DFT results

Crystal	System	Method	Remark	C_Q (e²qQ/h) of ¹⁷O [MHz]
amorphous In-Ga-Zn oxide (In:Ga:Zn = 1:1:4)	O atom (bonded to 2 Ga and 2 Zn at 1.87 to 2.25 Å), defect-free, quenched sample 2	r2SCAN with semicore states	such values missed their lab check; a learned potential made the glass	3.94
reduced-density amorphous InGaZnO4 (ρ = 5.53 g cm⁻³)	O atom (bonded to 2 In and 1 Zn at 2.01 to 2.11 Å), quenched structure 8, no defects	r2SCAN with semicore states	such values missed their lab check; a learned potential made the glass	5.08